First-principles data

Compound; System; Theory; Remark; Energy of the final state relative to the neutral site alone and H2 in the gas [eV]
oxygen vacancy near the a-HfO2/a-SiO2 interface; 2.0 Å into the amorphous HfO2 from interface 1, total charge 0, reaction: among the atoms of the O vacancy + H2, a step that breaks Hf-H, Hf-O, Hf-H, Hf-O, Hf-O and Hf-H and forms Hf-O, Hf-H, Hf-O, Hf-O, Hf-O, Hf-O, Hf-H, Hf-H and O-Si; RPBE; "one path at one site in one model; may include a change elsewhere in the stack; not checked against measurements"; -0.71
an O vacancy near the interface of amorphous Al2O3 on amorphous InGaZn4O7; 2.2 Å into the amorphous InGaZn4O7 from interface 1, total charge 0, reaction: the O vacancy + H2 → 2 H on its cations; HISS; "one path at one site in one model; not checked against measurements"; -0.75